DFT results

r²SCAN predicts that Ag3NbSe3Te in R3m has a calculated minimum vertical band gap of 1.853 eV.

rSCAN gives Ba2SOCl2 in C2 a calculated minimum vertical band gap of 2.559 eV.

DFT-LDA gives PbCd3SeTe3 in Pmm2 (+1% biaxial strain in the (001) plane, other dimensions held) a calculated minimum vertical band gap of 1.315 eV.

TM gives Cu2AlGaSSe3 in P1 a calculated minimum vertical band gap of 0.925 eV.

HSE06+D3(BJ) predicts that C2H8N4O3 in P21/c (pressurized to 0.5 GPa) has a calculated minimum vertical band gap of 7.071 eV.

SCAN0 predicts that Hf3ZrS8 in R-3m (under uniaxial strain of +1.2% in the [1-100] direction) has a calculated minimum vertical band gap of 2.715 eV.

HSE gives Mo4Te5S3 in Cm a calculated minimum vertical band gap of 1.396 eV.

MS1 gives Li3RhH6 in C2/m a calculated minimum vertical band gap of 4.262 eV.

HSE12s gives InAl3AsSb3 in P3m1 a calculated minimum vertical band gap of 0.938 eV.

DD-r2SCANH predicts that CIAs in Pmmn has a calculated minimum vertical band gap of 4.814 eV.

HISS gives C4F6 in R-3m a calculated minimum vertical band gap of 8.513 eV.

HSE gives CdAl2SnO6 in P-3m1 (-1% isotropic strain within the (0001) plane) a calculated minimum vertical band gap of 0.515 eV.